Simulation summary

Calculations on Pd$_4$CuAu (P4/mmm) with r2SCAN yield an abs. cross section per particle volume (small sphere in water, 400–700 nm) of 19 μm²/μm³ and an abs. cross section per particle volume (small sphere in water, 700–1350 nm) of 3.9 μm²/μm³.

Calculations on Ta$_2$WMo$_6$ (C2/m) with r2SCAN yield an abs. cross section per particle volume (small sphere in water, 400–700 nm) of 10 μm²/μm³ and an abs. cross section per particle volume (small sphere in water, 700–1350 nm) of 3.9 μm²/μm³.

With r2SCAN, we obtain for BaIr$_2$B$_2$ (Fddd) an abs. cross section per particle volume (small sphere in water, 400–700 nm) of 11 μm²/μm³ and an abs. cross section per particle volume (small sphere in water, 700–1350 nm) of 6.2 μm²/μm³.

With r2SCAN, we obtain for Y$_3$NiGa$_5$ (P-62m) an abs. cross section per particle volume (small sphere in water, 400–700 nm) of 12 μm²/μm³ and an abs. cross section per particle volume (small sphere in water, 700–1350 nm) of 3.8 μm²/μm³.

Calculations on Zr$_4$AlSi (P4/mcc) with r2SCAN yield an abs. cross section per particle volume (small sphere in water, 400–700 nm) of 17 μm²/μm³ and an abs. cross section per particle volume (small sphere in water, 700–1350 nm) of 5.7 μm²/μm³.

Calculations on Mg$_3$In$_8$ (C2/m) with r2SCAN yield an abs. cross section per particle volume (small sphere in water, 400–700 nm) of 3.6 μm²/μm³ and an abs. cross section per particle volume (small sphere in water, 700–1350 nm) of 0.98 μm²/μm³.

Calculations on Sc$_2$Ag$_2$Al (Cmmm) with r2SCAN yield an abs. cross section per particle volume (small sphere in water, 400–700 nm) of 24 μm²/μm³ and an abs. cross section per particle volume (small sphere in water, 700–1350 nm) of 5.4 μm²/μm³.

Calculations on VFe6Si (P4/mmm) with r2SCAN yield an abs. cross section per particle volume (small sphere in water, 400–700 nm) of 12 μm²/μm³ and an abs. cross section per particle volume (small sphere in water, 700–1350 nm) of 3.9 μm²/μm³.

With r2SCAN+rVV10, we obtain for PrAuBi$_2$ (P4/nmm) an abs. cross section per particle volume (small sphere in water, 400–700 nm) of 13 μm²/μm³ and an abs. cross section per particle volume (small sphere in water, 700–1350 nm) of 4.1 μm²/μm³.

Calculations on Y$_2$Zn$_3$Al (Imm2) with r2SCAN yield an abs. cross section per particle volume (small sphere in water, 400–700 nm) of 28 μm²/μm³ and an abs. cross section per particle volume (small sphere in water, 700–1350 nm) of 5.6 μm²/μm³.

With r2SCAN, we obtain for Ti$_2$TaNb$_8$ (C2/m) an abs. cross section per particle volume (small sphere in water, 400–700 nm) of 15 μm²/μm³ and an abs. cross section per particle volume (small sphere in water, 700–1350 nm) of 3.5 μm²/μm³.

Calculations on Ta$_8$Nb (I4/mmm) with r2SCAN yield an abs. cross section per particle volume (small sphere in water, 400–700 nm) of 19 μm²/μm³ and an abs. cross section per particle volume (small sphere in water, 700–1350 nm) of 3.6 μm²/μm³.

Calculations on Sr2AuZnSn2 (P-6m2, hexagonal) with r2SCAN yield an abs. cross section per particle volume (small sphere in water, 400–700 nm) of 23 μm²/μm³ and an abs. cross section per particle volume (small sphere in water, 700–1350 nm) of 5.9 μm²/μm³.

Calculations on LaIrGe3 (I4mm) with r2SCAN yield an abs. cross section per particle volume (small sphere in water, 400–700 nm) of 12 μm²/μm³ and an abs. cross section per particle volume (small sphere in water, 700–1350 nm) of 4.1 μm²/μm³.

Calculations on LaAu$_{11}$Al (C2/m) with r2SCAN yield an abs. cross section per particle volume (small sphere in water, 400–700 nm) of 23 μm²/μm³ and an abs. cross section per particle volume (small sphere in water, 700–1350 nm) of 3.6 μm²/μm³.

With r2SCAN, we obtain for CaAu2Ga5 (Immm) an abs. cross section per particle volume (small sphere in water, 400–700 nm) of 11 μm²/μm³ and an abs. cross section per particle volume (small sphere in water, 700–1350 nm) of 3.3 μm²/μm³.